DFT results

Task: estimate the optB88-vdW result for a substitutional Hf impurity at the Zr site in intermetallic ZrRuNiIn (F-43m) (sublattice concentration 1/8).
Answer: density of states within about 0.4 eV of the Fermi energy 0.671 states/eV per atom

Q: What does BEEF-vdW give for a neutral vacancy on the Sc sublattice (next to 4 Pt and 12 Zn) in intermetallic Sc<sub>3</sub>Pt<sub>2</sub>Zn<sub>9</sub> (C2/m) (28-atom host supercell)?
A: The density of states within about 0.4 eV of the Fermi energy is 0.514 states/eV per atom.

Task: estimate the BEEF-vdW result for enargite-type Cu<sub>3</sub>SbS<sub>4</sub> (remark: doubtful: the average over energy may be far from the value at the Fermi level itself, and can even change the other way).
Answer: density of states within about 0.4 eV of the Fermi energy 0.261 states/eV per atom

Task: estimate the r²SCAN+SOC result for ordered Hf<sub>0.75</sub>Ti<sub>0.25</sub>Al<sub>2</sub> (R3m).
Answer: density of states within about 0.4 eV of the Fermi energy 0.353 states/eV per atom

Task: estimate the vdW-DF-C09 result for Pt substituting for Au (next to 9 Au and 3 Zn) in Au3Zn (R-3m) (16.7% Pt).
Answer: density of states within about 0.4 eV of the Fermi energy 0.326 states/eV per atom

Task: estimate the DFT-PBEsol result for a neutral vacancy on the Sb sublattice in A15 Nb<sub>3</sub>Sb (32-atom host supercell).
Answer: density of states within about 0.4 eV of the Fermi energy 0.963 states/eV per atom

Task: estimate the DFT (LDA) result for Pb substituting for Ti in Ti2GaN (P63/mmc) (1 in 16).
Answer: density of states within about 0.4 eV of the Fermi energy 0.459 states/eV per atom

Task: estimate the HISS result for a substitutional Cd impurity at the Ga site in ordered BaGa<sub>0.5</sub>Al<sub>0.5</sub> (R3m) (sublattice concentration 1/7).
Answer: density of states within about 0.4 eV of the Fermi energy 0.650 states/eV per atom

Q: What does hybrid DFT (HSE06) give for a substitutional Pb impurity at the Al site (next to 1 Au and 3 Ge) in calcium gold aluminum germanide CaAuAl<sub>4</sub>Ge<sub>2</sub> (R-3m) (sublattice concentration 1/16)?
A: The density of states within about 0.4 eV of the Fermi energy is 0.145 states/eV per atom.

Q: What does DFT-PBEsol give for ordered Sr<sub>0.5</sub>Ca<sub>0.5</sub>Ag<sub>2</sub> (C2)?
A: The density of states within about 0.4 eV of the Fermi energy is 0.391 states/eV per atom and the mixing energy relative to CaAg<sub>2</sub> and SrAg<sub>2</sub> in the Imma structure is 5.805 meV atom⁻¹.

Q: What does r²SCAN+rVV10 give for intermetallic Y<sub>2</sub>Rh<sub>3</sub>PdIn<sub>2</sub> (P3m1)?
A: The density of states within about 0.4 eV of the Fermi energy is 0.574 states/eV per atom.

Task: estimate the vdW-DF3-opt2 result for Ti<sub>8</sub>N<sub>3</sub>O (C2/m).
Answer: density of states within about 0.4 eV of the Fermi energy 0.768 states/eV per atom

Task: estimate the r²SCAN+rVV10 result for a substitutional Mo impurity at the Mn site in intermetallic MnGaAl (Amm2) (sublattice concentration 1/12).
Answer: density of states within about 0.4 eV of the Fermi energy 0.421 states/eV per atom, spin polarisation of the electronic states near the Fermi level -17.32 %, total spin moment m<sub>s</sub> of the cell 22.13 Bohr magnetons and highest spin magnetic moment among all atomic sites 2.815 Bohr magnetons

Task: estimate the DFT-PBEsol result for a substitutional Au impurity at the Pd site in intermetallic HfPdCuIn (F-43m) (sublattice concentration 1/8).
Answer: density of states within about 0.4 eV of the Fermi energy 0.359 states/eV per atom

Task: estimate the r²SCAN+rVV10 result for intermetallic TiPtAl<sub>5</sub> (P4/mmm).
Answer: density of states within about 0.4 eV of the Fermi energy 0.443 states/eV per atom

Task: estimate the HSEsol result for the ruthenium nitride RuN<sub>2</sub> (Pnnm).
Answer: density of states within about 0.4 eV of the Fermi energy 0.246 states/eV per atom

Q: What does hybrid DFT (HSE06) give for a substitutional Na impurity at the Ca site in intermetallic CaRhAl<sub>5</sub> (P4/mmm) (sublattice concentration 1/4) (remark: doubtful)?
A: The density of states within about 0.4 eV of the Fermi energy is 0.314 states/eV per atom.

Task: estimate the AM05 result for Al substituting for Sn in Ag2CuSnS4 (I-4) (1 in 4).
Answer: density of states within about 0.4 eV of the Fermi energy 0.587 states/eV per atom

Task: estimate the hybrid DFT (HSE06) result for a substitutional Zr impurity at the Nb site in intermetallic CaNb<sub>2</sub>Ru<sub>3</sub> (P4/mmm) (sublattice concentration 1/8).
Answer: density of states within about 0.4 eV of the Fermi energy 0.217 states/eV per atom

Task: estimate the DFT (r2SCAN) result for a neutral interstitial H atom in intermetallic NiAg<sub>8</sub> (I4/mmm) (27-atom host supercell).
Answer: density of states within about 0.4 eV of the Fermi energy 0.309 states/eV per atom

Q: What does DFT-PBEsol give for the lanthanum germanide LaGe (P2<sub>1</sub>/m)?
A: The density of states within about 0.4 eV of the Fermi energy is 0.802 states/eV per atom.

Q: What does MVS give for the barium lanthanum titanium oxide Ba<sub>2</sub>LaTi<sub>2</sub>O<sub>7</sub> (I4/mmm)?
A: The density of states within about 0.4 eV of the Fermi energy is 0.309 states/eV per atom.

Q: What does HSE12s give for a substitutional Bi impurity at the Ge site in iron platinum germanide Fe<sub>2</sub>Pt<sub>5</sub>Ge (Pbam) (sublattice concentration 1/4)?
A: The density of states within about 0.4 eV of the Fermi energy is 0.207 states/eV per atom, the total spin moment m<sub>s</sub> of the cell is 0.000 Bohr magnetons and the highest spin magnetic moment among all atomic sites is 3.656 Bohr magnetons.

Task: estimate the N12 result for a neutral interstitial O atom in BaRu<sub>2</sub>BP (I4mm) (25-atom host supercell).
Answer: density of states within about 0.4 eV of the Fermi energy 0.308 states/eV per atom

Task: estimate the HSE12 result for a substitutional Ag impurity at the As site in luzonite (Cu<sub>3</sub>AsS<sub>4</sub>) (sublattice concentration 1/4).
Answer: density of states within about 0.4 eV of the Fermi energy 0.220 states/eV per atom

Task: estimate the SOGGA result for a substitutional P impurity at the As site in yttrium palladium arsenide YPdAs (P4/nmm) (sublattice concentration 1/8).
Answer: density of states within about 0.4 eV of the Fermi energy 0.187 states/eV per atom

Task: estimate the hybrid DFT (HSE06) result for a neutral Hf vacancy in HfMoN (P3m1) (27-atom cell).
Answer: density of states within about 0.4 eV of the Fermi energy 0.323 states/eV per atom

Q: What does DFT-PBEsol give for ordered Li<sub>2</sub>Mg<sub>0.5</sub>Cd<sub>0.5</sub>CoN<sub>2</sub> (Pm) (remark: not the ground state; doubtful: it relaxed to a cell whose proportions differ from the given one's by over 8%)?
A: The density of states within about 0.4 eV of the Fermi energy is 0.438 states/eV per atom, the spin polarisation of the electronic states near the Fermi level is -24.59 %, the maximum zone-centre vibrational frequency of the computational cell is 601.6 1/cm, the highest spin magnetic moment among all atomic sites is 1.827 Bohr magnetons and the mixing energy relative to Li<sub>2</sub>MgCoN<sub>2</sub> and Li<sub>2</sub>CdCoN<sub>2</sub> in the R3m structure is 67.39 meV atom⁻¹.

Q: What does DFT-PBEsol give for a neutral vacancy on the Co sublattice (next to 6 Co, 1 Cu and 7 Ti) in intermetallic Ti<sub>3</sub>Co<sub>4</sub>Cu (R-3m) (32-atom host supercell)?
A: The density of states within about 0.4 eV of the Fermi energy is 0.699 states/eV per atom.

Q: What does DFT-PBEsol give for Al substituting for Ga in PtPdAgGa (P4mm) (1 in 8)?
A: The density of states within about 0.4 eV of the Fermi energy is 0.261 states/eV per atom.

Task: estimate the AM05 result for a neutral vacancy on the Ag sublattice in intermetallic TiAg<sub>2</sub>Al<sub>9</sub> (P4/mmm) (48-atom host supercell).
Answer: density of states within about 0.4 eV of the Fermi energy 0.414 states/eV per atom

Q: What does hybrid DFT (HSE06) give for intermetallic YTiCu<sub>2</sub>Pd<sub>4</sub> (Pmm2)?
A: The density of states within about 0.4 eV of the Fermi energy is 0.422 states/eV per atom and the mixing energy relative to YTiPd<sub>6</sub> and YTiCu<sub>6</sub> in the Pmm2 structure is -63.31 meV atom⁻¹.